Simulation summary

Formula & Symmetry & Theory & Bulk modulus B$_{0}$ [GPa] \\
\hline
ScHfN$_{2}$ & P6$_{3}$/mmc & PET-OMat-S (machine-learned potential) & 212 \\